{"formula": "KHClF", "sg": "Ima2, No. 46", "xc": "r2SCAN shifted to the HSE06 gap", "direct absorption onset at α = 1 μm⁻¹ [eV]": 6.65, "theoretical absorption threshold measured from the band-gap energy [eV]": 0.12, "direct absorption onset at α = 10 μm⁻¹ [eV]": 7.72, "α_dir(589 nm) [per μm]": 0.00, "theoretical maximum power conversion efficiency of a 0.5 μm thick solar cell from direct absorption [%]": 0.0}
{"formula": "copper cadmium bromide (Cu₂Cd₃Br₈)", "sg": "C2/m, No. 12", "xc": "r2SCAN+rVV10 shifted to the HSE06 gap", "direct absorption onset at α = 1 μm⁻¹ [eV]": 3.18, "theoretical absorption threshold measured from the band-gap energy [eV]": 0.28, "direct absorption onset at α = 10 μm⁻¹ [eV]": 4.39, "α_dir(589 nm) [per μm]": 0.00, "theoretical maximum power conversion efficiency of a 0.5 μm thick solar cell from direct absorption [%]": 2.7}
{"formula": "zinc platinum fluoride (ZnPtF₆)", "sg": "R3̄, No. 148", "xc": "r2SCAN shifted to the HSE06 gap", "direct absorption onset at α = 1 μm⁻¹ [eV]": 4.66, "theoretical absorption threshold measured from the band-gap energy [eV]": 0.29, "direct absorption onset at α = 10 μm⁻¹ [eV]": 4.86, "α_dir(589 nm) [per μm]": 0.00, "theoretical maximum power conversion efficiency of a 0.5 μm thick solar cell from direct absorption [%]": 0.0}
{"formula": "Ba₂CuZnFe₂F₁₄", "sg": "C2/c, No. 15", "xc": "r2SCAN+U shifted to the HSE06 gap", "direct absorption onset at α = 1 μm⁻¹ [eV]": 6.46, "theoretical absorption threshold measured from the band-gap energy [eV]": 1.88, "direct absorption onset at α = 10 μm⁻¹ [eV]": 6.58, "α_dir(589 nm) [per μm]": 0.00, "theoretical maximum power conversion efficiency of a 0.5 μm thick solar cell from direct absorption [%]": 0.0}
{"formula": "NaIn(PO4)F", "sg": "C2/c", "xc": "r2SCAN shifted to the HSE06 gap", "direct absorption onset at α = 1 μm⁻¹ [eV]": 6.34, "theoretical absorption threshold measured from the band-gap energy [eV]": 0.96, "direct absorption onset at α = 10 μm⁻¹ [eV]": 7.04, "α_dir(589 nm) [per μm]": 0.00, "theoretical maximum power conversion efficiency of a 0.5 μm thick solar cell from direct absorption [%]": 0.0}
{"formula": "Li₈N₂Te", "sg": "I4₁md, No. 109", "xc": "r2SCAN shifted to the HSE06 gap", "direct absorption onset at α = 1 μm⁻¹ [eV]": 3.56, "theoretical absorption threshold measured from the band-gap energy [eV]": 0.17, "direct absorption onset at α = 10 μm⁻¹ [eV]": 3.75, "α_dir(589 nm) [per μm]": 0.00, "theoretical maximum power conversion efficiency of a 0.5 μm thick solar cell from direct absorption [%]": 1.0}
{"formula": "lithium hydroxide (LiOH)", "sg": "P4/nmm, No. 129", "xc": "r2SCAN+rVV10 shifted to the HSE06 gap", "direct absorption onset at α = 1 μm⁻¹ [eV]": 6.15, "theoretical absorption threshold measured from the band-gap energy [eV]": 0.00, "direct absorption onset at α = 10 μm⁻¹ [eV]": 6.84, "α_dir(589 nm) [per μm]": 0.00, "theoretical maximum power conversion efficiency of a 0.5 μm thick solar cell from direct absorption [%]": 0.0}
{"formula": "calcium copper oxide (Ca₃Cu₂O₅)", "sg": "Immm, No. 71", "xc": "r2SCAN shifted to the HSE06 gap", "direct absorption onset at α = 1 μm⁻¹ [eV]": 3.49, "theoretical absorption threshold measured from the band-gap energy [eV]": 0.44, "direct absorption onset at α = 10 μm⁻¹ [eV]": 3.49, "α_dir(589 nm) [per μm]": 0.00, "theoretical maximum power conversion efficiency of a 0.5 μm thick solar cell from direct absorption [%]": 1.1}
{"formula": "orthorhombic copper(II) tantalate", "sg": "Pmmm, No. 47", "xc": "r2SCAN shifted to the HSE06 gap", "direct absorption onset at α = 1 μm⁻¹ [eV]": 3.76, "theoretical absorption threshold measured from the band-gap energy [eV]": 0.54, "direct absorption onset at α = 10 μm⁻¹ [eV]": 3.90, "α_dir(589 nm) [per μm]": 0.00, "theoretical maximum power conversion efficiency of a 0.5 μm thick solar cell from direct absorption [%]": 0.8}
{"formula": "lanthanum yttrium sulfide (LaYS₃)", "sg": "Pnma, No. 62", "xc": "r2SCAN+rVV10 shifted to the HSE06 gap", "direct absorption onset at α = 1 μm⁻¹ [eV]": 3.58, "theoretical absorption threshold measured from the band-gap energy [eV]": 0.32, "direct absorption onset at α = 10 μm⁻¹ [eV]": 3.88, "α_dir(589 nm) [per μm]": 0.00, "theoretical maximum power conversion efficiency of a 0.5 μm thick solar cell from direct absorption [%]": 1.1}
{"formula": "RaGa2GeS6", "sg": "P1", "xc": "r2SCAN shifted to the HSE06 gap", "direct absorption onset at α = 1 μm⁻¹ [eV]": 3.89, "theoretical absorption threshold measured from the band-gap energy [eV]": 0.07, "direct absorption onset at α = 10 μm⁻¹ [eV]": 4.05, "α_dir(589 nm) [per μm]": 0.00, "theoretical maximum power conversion efficiency of a 0.5 μm thick solar cell from direct absorption [%]": 0.1}
{"formula": "Ac₂SeSF₂", "sg": "P3̄m1, No. 164", "xc": "r2SCAN shifted to the HSE06 gap", "direct absorption onset at α = 1 μm⁻¹ [eV]": 3.25, "theoretical absorption threshold measured from the band-gap energy [eV]": 0.09, "direct absorption onset at α = 10 μm⁻¹ [eV]": 4.45, "α_dir(589 nm) [per μm]": 0.00, "theoretical maximum power conversion efficiency of a 0.5 μm thick solar cell from direct absorption [%]": 2.4}
{"formula": "C₆H₄Br₂", "sg": "P2₁/c, No. 14", "xc": "r2SCAN+rVV10 shifted to the HSE06 gap", "direct absorption onset at α = 1 μm⁻¹ [eV]": 4.93, "theoretical absorption threshold measured from the band-gap energy [eV]": 0.17, "direct absorption onset at α = 10 μm⁻¹ [eV]": 4.99, "α_dir(589 nm) [per μm]": 0.00, "theoretical maximum power conversion efficiency of a 0.5 μm thick solar cell from direct absorption [%]": 0.0}
{"formula": "sodium lead vanadium chloride (NaPbVCl₆)", "sg": "P312, No. 149", "xc": "r2SCAN+U+rVV10 shifted to the HSE06 gap", "direct absorption onset at α = 1 μm⁻¹ [eV]": 2.88, "theoretical absorption threshold measured from the band-gap energy [eV]": 0.01, "direct absorption onset at α = 10 μm⁻¹ [eV]": 4.26, "α_dir(589 nm) [per μm]": 0.00, "theoretical maximum power conversion efficiency of a 0.5 μm thick solar cell from direct absorption [%]": 3.2}
{"formula": "NaVSi2O6", "sg": "C2/c", "xc": "r2SCAN+U shifted to the HSE06 gap", "direct absorption onset at α = 1 μm⁻¹ [eV]": 3.50, "theoretical absorption threshold measured from the band-gap energy [eV]": 0.14, "direct absorption onset at α = 10 μm⁻¹ [eV]": 5.57, "α_dir(589 nm) [per μm]": 0.00, "theoretical maximum power conversion efficiency of a 0.5 μm thick solar cell from direct absorption [%]": 0.4}
{"formula": "thallium calcium manganese bromide (Tl₂CaMnBr₆)", "sg": "R3̄, No. 148", "xc": "r2SCAN+U+rVV10 shifted to the HSE06 gap", "direct absorption onset at α = 1 μm⁻¹ [eV]": 4.63, "theoretical absorption threshold measured from the band-gap energy [eV]": 0.11, "direct absorption onset at α = 10 μm⁻¹ [eV]": 5.00, "α_dir(589 nm) [per μm]": 0.00, "theoretical maximum power conversion efficiency of a 0.5 μm thick solar cell from direct absorption [%]": 0.0}
{"formula": "SrUBr6", "sg": "C2/c", "xc": "r2SCAN+rVV10 shifted to the HSE06 gap", "direct absorption onset at α = 1 μm⁻¹ [eV]": 3.09, "theoretical absorption threshold measured from the band-gap energy [eV]": 0.01, "direct absorption onset at α = 10 μm⁻¹ [eV]": 5.05, "α_dir(589 nm) [per μm]": 0.00, "theoretical maximum power conversion efficiency of a 0.5 μm thick solar cell from direct absorption [%]": 0.8}
{"formula": "cesium rubidium manganese chloride (Cs₂RbMn₃Cl₉)", "sg": "R3̄m, No. 166", "xc": "r2SCAN+U+rVV10 shifted to the HSE06 gap", "direct absorption onset at α = 1 μm⁻¹ [eV]": 5.38, "theoretical absorption threshold measured from the band-gap energy [eV]": 0.00, "direct absorption onset at α = 10 μm⁻¹ [eV]": 5.75, "α_dir(589 nm) [per μm]": 0.00, "theoretical maximum power conversion efficiency of a 0.5 μm thick solar cell from direct absorption [%]": 0.0}
{"formula": "calcium manganese tantalum oxide (Ca₂MnTaO₆)", "sg": "P1̄, No. 2", "xc": "r2SCAN+U shifted to the HSE06 gap", "direct absorption onset at α = 1 μm⁻¹ [eV]": 3.41, "theoretical absorption threshold measured from the band-gap energy [eV]": 0.32, "direct absorption onset at α = 10 μm⁻¹ [eV]": 4.60, "α_dir(589 nm) [per μm]": 0.00, "theoretical maximum power conversion efficiency of a 0.5 μm thick solar cell from direct absorption [%]": 1.4}
{"formula": "lead bismuth indium chloride (PbBiInCl₆)", "sg": "P3̄1c, No. 163", "xc": "r2SCAN+rVV10 shifted to the HSE06 gap", "direct absorption onset at α = 1 μm⁻¹ [eV]": 2.97, "theoretical absorption threshold measured from the band-gap energy [eV]": 0.08, "direct absorption onset at α = 10 μm⁻¹ [eV]": 3.62, "α_dir(589 nm) [per μm]": 0.00, "theoretical maximum power conversion efficiency of a 0.5 μm thick solar cell from direct absorption [%]": 4.7}
{"formula": "silver tantalum fluoride (AgTa₂F₁₁)", "sg": "Ibam, No. 72", "xc": "r2SCAN shifted to the HSE06 gap", "direct absorption onset at α = 1 μm⁻¹ [eV]": 4.77, "theoretical absorption threshold measured from the band-gap energy [eV]": 0.05, "direct absorption onset at α = 10 μm⁻¹ [eV]": 5.42, "α_dir(589 nm) [per μm]": 0.00, "theoretical maximum power conversion efficiency of a 0.5 μm thick solar cell from direct absorption [%]": 0.0}
{"formula": "cesium iridium hydride (Cs₃Ir₂H₉)", "sg": "P6₃/mmc, No. 194", "xc": "r2SCAN shifted to the HSE06 gap", "direct absorption onset at α = 1 μm⁻¹ [eV]": 3.62, "theoretical absorption threshold measured from the band-gap energy [eV]": 0.11, "direct absorption onset at α = 10 μm⁻¹ [eV]": 4.15, "α_dir(589 nm) [per μm]": 0.00, "theoretical maximum power conversion efficiency of a 0.5 μm thick solar cell from direct absorption [%]": 0.8}
{"formula": "CsFe(SeO₄)₂", "sg": "P3̄m1, No. 164", "xc": "r2SCAN+U shifted to the HSE06 gap", "direct absorption onset at α = 1 μm⁻¹ [eV]": 3.89, "theoretical absorption threshold measured from the band-gap energy [eV]": 0.26, "direct absorption onset at α = 10 μm⁻¹ [eV]": 4.15, "α_dir(589 nm) [per μm]": 0.00, "theoretical maximum power conversion efficiency of a 0.5 μm thick solar cell from direct absorption [%]": 0.2}
{"formula": "SrZn(SeO3)2", "sg": "P21/c", "xc": "r2SCAN shifted to the HSE06 gap", "direct absorption onset at α = 1 μm⁻¹ [eV]": 6.01, "theoretical absorption threshold measured from the band-gap energy [eV]": 0.09, "direct absorption onset at α = 10 μm⁻¹ [eV]": 6.27, "α_dir(589 nm) [per μm]": 0.00, "theoretical maximum power conversion efficiency of a 0.5 μm thick solar cell from direct absorption [%]": 0.0}